Q: What does r2SCAN+rVV10 give for Sb2S3 (100) (C2/m) (top layer S, then Sb and 2 S, from the bulk band edges)?
A: The electron affinity χ is 4.31 eV.

Task: estimate the DFT-HSE06 result for the (010) surface of SbOCl (P21/c) (ending in Sb over O, from the bulk band edges).
Answer: electron affinity χ 2.68 eV

Task: estimate the DFT-r2SCAN result for K2Y4Cu4Se9 (001) (C2/m) (top layer Cu, then Se, from the bulk band edges).
Answer: electron affinity χ 3.87 eV

Task: estimate the DFT-HSE06 result for the (103) surface of Ag2CdSnS4 (I-42m) (ending in Ag over S, from the bulk band edges).
Answer: electron affinity χ 4.86 eV

Q: What does DFT-HSE06 give for the (011) surface of Sr2P2O7 (Pnma) (ending in Sr over O, from the bulk band edges)?
A: The electron affinity χ is -0.77 eV.

Q: What does DFT-HSE06 give for Sr4HfO6 (02-21) (R-3c) (top layer O, then Sr2O (out of Sr2O2) and O, from the bulk band edges)?
A: The electron affinity χ is -0.04 eV.

Task: estimate the DFT-r2SCAN result for IrGa3 (001) (P4_2/mnm) (top layer half a plane of Ga, then IrGa, from the bulk band edges).
Answer: electron affinity χ 3.90 eV

Task: estimate the DFT-r2SCAN result for Mg6SeS5 (111) (C2/m) (top layer Mg2S2, then Mg2SeS, from the bulk band edges).
Answer: electron affinity χ 2.37 eV

Q: What does DFT-HSE06 give for the (100) surface of CoGeTe (Pbca) (ending in Ge over Te, from the bulk band edges)?
A: The electron affinity χ is 4.45 eV.

Q: What does DFT-HSE06 give for the (101) surface of RbNaO (P4/nmm) (ending in Rb over Na, from the bulk band edges)?
A: The electron affinity χ is -1.16 eV.

Q: What does DFT-r2SCAN give for Ca3SiN3F (021) (C2/c) (top layer half a plane of Ca2N2, then Ca, from the bulk band edges)?
A: The electron affinity χ is 0.06 eV.

Q: What does DFT-r2SCAN give for the (11-20) surface of Cu6Zn3As4S12 (R3) (ending in As over S and ZnS, from the bulk band edges)?
A: The electron affinity χ is 4.12 eV.